Relaxed structures from a DFT study of CH2OH adsorbed on Mo(110) precovered with 1.7 C6H6 per nm²

They can include metastable forms and reference structures, such as a clean host or a free molecule. Learned potentials proposed many of the starting structures, and made any amorphous part.

A slab (C19H21Mo100O), relaxed in rev-vdW-DF2 with the first 50 atoms held:
141
Lattice="13.6343 0 0 -4.5448 12.8545 0 0 0 22.5" pbc="T T F"
Mo 0 0 6
Mo 2.727 0 6
Mo 5.454 0 6
Mo 8.181 0 6
Mo 10.907 0 6
Mo -0.909 2.571 6
Mo 1.818 2.571 6
Mo 4.545 2.571 6
Mo 7.272 2.571 6
Mo 9.998 2.571 6
Mo -1.818 5.142 6
Mo 0.909 5.142 6
Mo 3.636 5.142 6
Mo 6.363 5.142 6
Mo 9.089 5.142 6
Mo -2.727 7.713 6
Mo 0 7.713 6
Mo 2.727 7.713 6
Mo 5.454 7.713 6
Mo 8.181 7.713 6
Mo -3.636 10.284 6
Mo -0.909 10.284 6
Mo 1.818 10.284 6
Mo 4.545 10.284 6
Mo 7.272 10.284 6
Mo 0.909 1.286 8.226
Mo 3.636 1.286 8.226
Mo 6.363 1.286 8.226
Mo 9.089 1.286 8.226
Mo 11.816 1.286 8.226
Mo 0 3.856 8.226
Mo 2.727 3.856 8.226
Mo 5.454 3.856 8.226
Mo 8.181 3.856 8.226
Mo 10.907 3.856 8.226
Mo -0.909 6.427 8.226
Mo 1.818 6.427 8.226
Mo 4.545 6.427 8.226
Mo 7.272 6.427 8.226
Mo 9.999 6.427 8.226
Mo -1.818 8.998 8.226
Mo 0.909 8.998 8.226
Mo 3.636 8.998 8.226
Mo 6.363 8.998 8.226
Mo 9.089 8.998 8.226
Mo -2.727 11.569 8.226
Mo 0 11.569 8.226
Mo 2.727 11.569 8.226
Mo 5.454 11.569 8.226
Mo 8.181 11.569 8.226
Mo -0.907 2.564 10.441
Mo 1.821 2.581 10.442
Mo 7.262 2.563 10.442
Mo 9.092 5.146 10.426
Mo -2.721 7.708 10.43
Mo 2.73 7.7 10.43
Mo 4.55 10.283 10.442
Mo 6.368 12.849 10.436
Mo 2.726 -0.001 10.463
Mo 5.438 0 10.45
Mo 8.177 0.002 10.481
Mo 4.556 2.561 10.454
Mo 9.996 2.576 10.47
Mo 3.665 5.131 10.467
Mo 6.389 5.139 10.464
Mo 11.801 5.139 10.456
Mo 0.9 5.157 10.458
Mo -0.005 7.732 10.457
Mo 5.439 7.717 10.455
Mo 8.168 7.714 10.485
Mo -3.632 10.27 10.457
Mo -0.907 10.299 10.451
Mo 1.82 10.279 10.475
Mo 7.254 10.297 10.451
Mo 9.085 12.841 10.456
Mo 0.845 1.33 12.585
Mo 3.575 1.29 12.598
Mo 9.17 1.286 12.59
Mo 11.814 1.287 12.595
Mo 0.02 3.835 12.599
Mo 2.705 3.833 12.586
Mo 10.961 3.85 12.576
Mo 1.83 6.413 12.569
Mo 4.532 6.43 12.579
Mo 7.254 6.417 12.582
Mo 0.922 8.959 12.568
Mo 9.081 9.032 12.579
Mo -2.743 11.62 12.609
Mo -0.008 11.559 12.649
Mo 2.706 11.601 12.57
Mo 8.215 11.573 12.591
Mo 6.377 1.315 12.71
Mo 5.42 3.86 12.748
Mo 8.191 3.864 12.654
Mo -0.868 6.4 12.737
Mo 10.041 6.422 12.657
Mo -1.816 8.973 12.668
Mo 3.643 8.992 12.678
Mo 5.45 11.55 12.711
Mo 6.393 8.973 12.752
C -1.265 12.445 14.36
C 8.077 2.236 14.599
C 10.27 8.239 14.599
C 3.858 10.766 14.62
H 3.287 0.631 14.774
C 8.243 3.667 14.841
C 7.063 4.487 14.772
C 10.096 6.803 14.844
C -0.912 8.02 14.839
H -2.209 11.999 14.774
C 6.787 1.598 14.897
H 8.976 1.63 14.856
C 5.738 3.892 14.932
C 11.277 5.989 14.864
C -1.029 6.572 14.925
C 4.826 8.496 14.855
C -2.071 8.863 14.862
H 9.392 8.873 14.858
C 6.168 9.061 14.937
C 3.665 9.336 14.867
C 6.303 10.508 14.906
H 2.981 11.4 14.869
C 5.16 11.368 14.903
C 5.637 2.454 14.962
O -0.161 11.665 14.968
H 7.152 5.541 15.08
H 0.602 12.278 15.053
H 11.191 4.952 15.21
H 4.706 7.457 15.188
H 0.039 8.46 15.168
H 7.257 10.927 15.243
H 9.156 4.042 15.306
H 9.192 6.449 15.346
H 2.743 8.981 15.332
H -2.016 9.842 15.336
H 4.707 2.05 15.366
H 4.948 4.476 15.409
H -0.23 6.004 15.404
H 6.946 8.478 15.439
H 5.226 12.348 15.377
H 6.797 0.68 15.495

A slab (C19H21Mo100O), relaxed in rev-vdW-DF2 with the first 50 atoms held:
141
Lattice="13.6343 0 0 -4.5448 12.8545 0 0 0 22.5" pbc="T T F"
Mo 0 0 6
Mo 2.727 0 6
Mo 5.454 0 6
Mo 8.181 0 6
Mo 10.907 0 6
Mo -0.909 2.571 6
Mo 1.818 2.571 6
Mo 4.545 2.571 6
Mo 7.272 2.571 6
Mo 9.998 2.571 6
Mo -1.818 5.142 6
Mo 0.909 5.142 6
Mo 3.636 5.142 6
Mo 6.363 5.142 6
Mo 9.089 5.142 6
Mo -2.727 7.713 6
Mo 0 7.713 6
Mo 2.727 7.713 6
Mo 5.454 7.713 6
Mo 8.181 7.713 6
Mo -3.636 10.284 6
Mo -0.909 10.284 6
Mo 1.818 10.284 6
Mo 4.545 10.284 6
Mo 7.272 10.284 6
Mo 0.909 1.286 8.226
Mo 3.636 1.286 8.226
Mo 6.363 1.286 8.226
Mo 9.089 1.286 8.226
Mo 11.816 1.286 8.226
Mo 0 3.856 8.226
Mo 2.727 3.856 8.226
Mo 5.454 3.856 8.226
Mo 8.181 3.856 8.226
Mo 10.907 3.856 8.226
Mo -0.909 6.427 8.226
Mo 1.818 6.427 8.226
Mo 4.545 6.427 8.226
Mo 7.272 6.427 8.226
Mo 9.999 6.427 8.226
Mo -1.818 8.998 8.226
Mo 0.909 8.998 8.226
Mo 3.636 8.998 8.226
Mo 6.363 8.998 8.226
Mo 9.089 8.998 8.226
Mo -2.727 11.569 8.226
Mo 0 11.569 8.226
Mo 2.727 11.569 8.226
Mo 5.454 11.569 8.226
Mo 8.181 11.569 8.226
Mo -0.908 2.584 10.437
Mo 4.54 2.573 10.431
Mo 6.363 5.138 10.42
Mo 8.187 7.718 10.439
Mo -3.624 10.287 10.441
Mo 4.542 10.285 10.434
Mo -1.829 12.845 10.442
Mo 6.357 12.852 10.446
Mo 5.442 0.01 10.456
Mo 13.624 0.01 10.478
Mo 1.823 2.551 10.46
Mo 7.285 2.57 10.48
Mo 10.017 2.565 10.452
Mo 0.92 5.12 10.456
Mo 3.647 5.145 10.46
Mo 9.065 5.144 10.457
Mo 11.791 5.155 10.466
Mo 0.002 7.703 10.457
Mo 2.715 7.722 10.462
Mo 5.456 7.714 10.473
Mo 10.899 7.729 10.456
Mo -0.907 10.274 10.467
Mo 1.822 10.293 10.469
Mo 7.271 10.286 10.482
Mo 3.65 12.841 10.452
Mo 0.905 1.313 12.579
Mo 6.373 1.266 12.581
Mo -0.025 3.857 12.576
Mo 8.201 3.863 12.572
Mo 10.915 3.855 12.579
Mo -0.896 6.433 12.566
Mo 1.817 6.429 12.647
Mo 4.535 6.42 12.555
Mo -1.787 8.972 12.595
Mo 3.612 8.961 12.64
Mo 6.295 9.006 12.589
Mo -2.718 11.568 12.577
Mo 0.001 11.556 12.588
Mo 2.702 11.606 12.575
Mo 8.238 11.551 12.588
Mo 3.637 1.297 12.688
Mo 11.808 1.281 12.692
Mo 2.691 3.88 12.719
Mo 5.432 3.861 12.66
Mo 7.285 6.429 12.666
Mo 9.089 8.983 12.695
Mo 0.937 9.054 12.664
Mo 5.446 11.583 12.693
Mo 9.065 1.312 12.751
Mo 10.022 6.411 12.75
C 2.113 8.501 14.499
C 5.217 2.092 14.614
C 7.447 8.135 14.612
C 7.084 12.421 14.622
C 5.381 3.53 14.846
C 4.194 4.34 14.834
C 8.483 5.901 14.834
O 1.964 7.037 14.838
H 3.195 8.704 14.763
C 11.784 0.994 14.883
C 9.273 1.212 14.935
C 3.927 1.462 14.881
H 6.098 1.466 14.876
C 10.603 1.807 14.852
C 2.763 2.295 14.856
C 2.869 3.746 14.908
C 9.805 6.504 14.933
C 7.292 6.702 14.857
C 9.903 7.952 14.892
H 6.548 8.739 14.864
C 8.733 8.779 14.88
C 5.792 11.783 14.88
H 7.978 11.811 14.876
C 4.627 12.617 14.889
H 1.028 6.918 15.114
H 1.814 1.858 15.191
H 10.697 2.851 15.179
H 8.404 4.853 15.156
H 4.269 5.383 15.167
H -2.791 8.395 15.238
H 3.684 12.177 15.234
H 3.881 0.47 15.332
H 12.696 1.376 15.344
H 6.28 3.9 15.343
H 6.385 6.325 15.334
H 1.545 9.077 15.255
H 8.485 1.772 15.446
H 2.071 4.314 15.39
H 10.608 5.939 15.411
H 8.766 9.753 15.369
H 5.752 10.81 15.372

A slab (C19H21Mo100O), relaxed in rev-vdW-DF2 with the first 50 atoms held:
141
Lattice="13.6343 0 0 -4.5448 12.8545 0 0 0 22.5" pbc="T T F"
Mo 0 0 6
Mo 2.727 0 6
Mo 5.454 0 6
Mo 8.181 0 6
Mo 10.907 0 6
Mo -0.909 2.571 6
Mo 1.818 2.571 6
Mo 4.545 2.571 6
Mo 7.272 2.571 6
Mo 9.998 2.571 6
Mo -1.818 5.142 6
Mo 0.909 5.142 6
Mo 3.636 5.142 6
Mo 6.363 5.142 6
Mo 9.089 5.142 6
Mo -2.727 7.713 6
Mo 0 7.713 6
Mo 2.727 7.713 6
Mo 5.454 7.713 6
Mo 8.181 7.713 6
Mo -3.636 10.284 6
Mo -0.909 10.284 6
Mo 1.818 10.284 6
Mo 4.545 10.284 6
Mo 7.272 10.284 6
Mo 0.909 1.286 8.226
Mo 3.636 1.286 8.226
Mo 6.363 1.286 8.226
Mo 9.089 1.286 8.226
Mo 11.816 1.286 8.226
Mo 0 3.856 8.226
Mo 2.727 3.856 8.226
Mo 5.454 3.856 8.226
Mo 8.181 3.856 8.226
Mo 10.907 3.856 8.226
Mo -0.909 6.427 8.226
Mo 1.818 6.427 8.226
Mo 4.545 6.427 8.226
Mo 7.272 6.427 8.226
Mo 9.999 6.427 8.226
Mo -1.818 8.998 8.226
Mo 0.909 8.998 8.226
Mo 3.636 8.998 8.226
Mo 6.363 8.998 8.226
Mo 9.089 8.998 8.226
Mo -2.727 11.569 8.226
Mo 0 11.569 8.226
Mo 2.727 11.569 8.226
Mo 5.454 11.569 8.226
Mo 8.181 11.569 8.226
Mo -0.907 2.564 10.441
Mo 1.821 2.581 10.442
Mo 7.261 2.563 10.442
Mo 9.092 5.146 10.425
Mo -2.721 7.709 10.43
Mo 2.73 7.701 10.431
Mo 4.55 10.283 10.442
Mo 6.368 12.849 10.435
Mo 2.726 -0.001 10.463
Mo 5.438 0 10.45
Mo 8.176 0.002 10.481
Mo 4.556 2.56 10.455
Mo 9.995 2.576 10.47
Mo 3.665 5.131 10.467
Mo 6.389 5.14 10.464
Mo 11.801 5.139 10.456
Mo 0.9 5.157 10.458
Mo -0.005 7.732 10.456
Mo 5.439 7.717 10.455
Mo 8.168 7.715 10.485
Mo -3.632 10.27 10.457
Mo -0.907 10.299 10.451
Mo 1.82 10.279 10.475
Mo 7.254 10.296 10.451
Mo 9.085 12.841 10.456
Mo 0.845 1.33 12.585
Mo 3.575 1.289 12.599
Mo 9.169 1.286 12.59
Mo 11.814 1.288 12.594
Mo 0.021 3.835 12.599
Mo 2.705 3.833 12.586
Mo 10.96 3.85 12.576
Mo 1.83 6.413 12.569
Mo 4.532 6.43 12.579
Mo 7.253 6.416 12.582
Mo 0.922 8.959 12.567
Mo 9.08 9.032 12.579
Mo -2.743 11.619 12.608
Mo -0.008 11.559 12.649
Mo 2.704 11.601 12.57
Mo 8.214 11.573 12.591
Mo 6.378 1.316 12.711
Mo 5.419 3.86 12.748
Mo 8.191 3.865 12.654
Mo -0.868 6.399 12.737
Mo 10.04 6.422 12.656
Mo -1.816 8.972 12.668
Mo 3.643 8.995 12.68
Mo 5.451 11.552 12.708
Mo 6.393 8.973 12.753
C -1.268 12.441 14.361
C 8.074 2.235 14.599
C 10.267 8.233 14.599
C 3.855 10.764 14.618
H 3.284 0.625 14.778
C 8.242 3.667 14.839
C 7.061 4.487 14.767
C 10.091 6.798 14.844
C -0.915 8.012 14.839
H -2.214 11.994 14.771
C 6.784 1.598 14.899
H 8.972 1.629 14.856
C 5.736 3.892 14.932
C 11.271 5.983 14.862
C -1.034 6.564 14.924
C 4.829 8.499 14.858
C -2.073 8.857 14.861
H 9.39 8.869 14.859
C 6.17 9.067 14.938
C 3.665 9.335 14.869
C 6.301 10.514 14.904
H 2.976 11.397 14.865
C 5.155 11.371 14.899
C 5.635 2.454 14.965
O -0.166 11.656 14.969
H 7.151 5.542 15.076
H 0.598 12.268 15.059
H 11.185 4.946 15.206
H 4.712 7.46 15.192
H 0.037 8.45 15.169
H 7.254 10.936 15.241
H 9.151 4.04 15.31
H 9.187 6.445 15.344
H 2.744 8.978 15.333
H -2.016 9.835 15.337
H 4.704 2.051 15.368
H 4.947 4.477 15.409
H -0.236 5.995 15.404
H 6.949 8.487 15.44
H 5.218 12.35 15.375
H 6.793 0.68 15.495

A slab (C19H21Mo100O), relaxed in rev-vdW-DF2 with the first 50 atoms held:
141
Lattice="13.6343 0 0 -4.5448 12.8545 0 0 0 22.5" pbc="T T F"
Mo 0 0 6
Mo 2.727 0 6
Mo 5.454 0 6
Mo 8.181 0 6
Mo 10.907 0 6
Mo -0.909 2.571 6
Mo 1.818 2.571 6
Mo 4.545 2.571 6
Mo 7.272 2.571 6
Mo 9.998 2.571 6
Mo -1.818 5.142 6
Mo 0.909 5.142 6
Mo 3.636 5.142 6
Mo 6.363 5.142 6
Mo 9.089 5.142 6
Mo -2.727 7.713 6
Mo 0 7.713 6
Mo 2.727 7.713 6
Mo 5.454 7.713 6
Mo 8.181 7.713 6
Mo -3.636 10.284 6
Mo -0.909 10.284 6
Mo 1.818 10.284 6
Mo 4.545 10.284 6
Mo 7.272 10.284 6
Mo 0.909 1.286 8.226
Mo 3.636 1.286 8.226
Mo 6.363 1.286 8.226
Mo 9.089 1.286 8.226
Mo 11.816 1.286 8.226
Mo 0 3.856 8.226
Mo 2.727 3.856 8.226
Mo 5.454 3.856 8.226
Mo 8.181 3.856 8.226
Mo 10.907 3.856 8.226
Mo -0.909 6.427 8.226
Mo 1.818 6.427 8.226
Mo 4.545 6.427 8.226
Mo 7.272 6.427 8.226
Mo 9.999 6.427 8.226
Mo -1.818 8.998 8.226
Mo 0.909 8.998 8.226
Mo 3.636 8.998 8.226
Mo 6.363 8.998 8.226
Mo 9.089 8.998 8.226
Mo -2.727 11.569 8.226
Mo 0 11.569 8.226
Mo 2.727 11.569 8.226
Mo 5.454 11.569 8.226
Mo 8.181 11.569 8.226
Mo -0.901 2.562 10.445
Mo 1.81 2.588 10.447
Mo 7.287 2.574 10.436
Mo -2.717 7.702 10.444
Mo 5.461 7.707 10.432
Mo -0.893 10.282 10.436
Mo 1.803 10.293 10.445
Mo 7.29 10.283 10.45
Mo 0.913 12.843 10.44
Mo 6.361 12.836 10.449
Mo 2.724 0.003 10.474
Mo 8.175 0.013 10.462
Mo 4.562 2.566 10.463
Mo 10.016 2.557 10.47
Mo -1.812 5.123 10.458
Mo 0.906 5.145 10.451
Mo 3.629 5.125 10.45
Mo 6.345 5.143 10.457
Mo 9.071 5.152 10.457
Mo 0.01 7.702 10.47
Mo 2.736 7.705 10.465
Mo 8.173 7.727 10.457
Mo -3.629 10.277 10.46
Mo 4.542 10.288 10.473
Mo 9.076 12.851 10.456
Mo 3.633 1.323 12.577
Mo 9.095 1.255 12.601
Mo 8.204 3.843 12.56
Mo 2.739 3.861 12.573
Mo 5.488 3.867 12.587
Mo 10.861 3.866 12.61
Mo -0.95 6.437 12.636
Mo 1.82 6.45 12.627
Mo 10.048 6.42 12.59
Mo -1.843 9.03 12.565
Mo 0.884 8.953 12.623
Mo 3.639 9.026 12.565
Mo 9.118 8.972 12.596
Mo -2.703 11.542 12.575
Mo 5.482 11.572 12.561
Mo 8.197 11.552 12.587
Mo 0.954 1.243 12.738
Mo 6.366 1.292 12.669
Mo 11.829 1.284 12.685
Mo 0.01 3.816 12.669
Mo 4.55 6.43 12.684
Mo 7.307 6.411 12.737
Mo 6.386 8.978 12.692
Mo 2.756 11.542 12.748
Mo 0.053 11.554 12.711
C 0.922 7.354 14.489
C 4.852 0.652 14.612
C 12.014 2.98 14.613
C 4.779 8.189 14.615
H 0.844 8.447 14.748
C 7.316 0.445 14.775
C 13.033 0.736 14.838
C 5.789 5.936 14.829
O -0.413 6.767 14.827
C 0.727 1.331 14.928
H 3.973 1.293 14.854
C 6.145 1.283 14.852
C 11.855 1.554 14.876
C 0.832 2.776 14.892
C -0.324 3.613 14.859
H 11.129 3.609 14.872
C 7.119 6.522 14.925
C 4.608 6.757 14.863
C 7.233 7.969 14.885
H 3.897 8.818 14.869
C 6.075 8.813 14.881
C 2.65 11.848 14.941
C 0.142 12.079 14.895
C 1.322 11.281 14.981
H 8.273 0.891 15.091
H -1.024 7.484 15.104
H 1.779 3.216 15.226
H 5.689 4.895 15.166
H 1.63 6.952 15.239
H 8.183 8.4 15.221
H 8.398 12.544 15.16
H 10.941 1.173 15.335
H 6.207 2.271 15.312
H -0.287 4.612 15.295
H 6.125 9.8 15.343
H 1.52 0.758 15.415
H 7.916 5.948 15.401
H 3.717 6.386 15.371
H 1.23 10.276 15.393
H -0.778 11.723 15.363
H 3.456 11.314 15.451
